Q: What does r2SCAN+U give for triclinic CaMoO3 in P-1?
A: The largest atomic moment is 1.09 μB, the magnetisation is 0.00 T and the lead of parallel spins over the best other order is -9 meV per magnetic atom.

Task: estimate the DFT-r2SCAN result for tetragonal KNiO2 in I-42d.
Answer: largest atomic moment 1.66 μB, magnetisation 0.00 T and lead of parallel spins over the best other order -187 meV per magnetic atom

Q: What does DFT-r2SCAN give for orthorhombic LuCmO3 in Cmcm?
A: The largest atomic moment is 6.35 μB, the magnetisation is 0.00 T and the lead of parallel spins over the best other order is -11 meV per magnetic atom.

Task: estimate the DFT-PBEsol result for HfZrCo2 in Fm-3m (remark: the magnetic order is undecided).
Answer: largest atomic moment 0.38 μB, magnetisation 0.00 T, size of the spin polarisation at Fermi level 0.0 % and lead of parallel spins over the best other order -1 meV per magnetic atom